First-principles data

At the HSE06 ΔSCF on r2SCAN+rVV10 geometries level, a surface Al atom (bonded to 6 O; 0.6 Å below the adsorbate-free surface's top heavy atom) beside intact adsorbed AlEt3 on clean (0001) face of Al2O3 in the alpha phase (adsorbed at a surface density of 0.73 × 10¹⁴ per cm²) (remark: its lab check passed, but had no case like this; at best metastable, as a reacted form is lower) shows an Al 2p3/2 core-level shift with respect to the substrate line of 0.04 eV.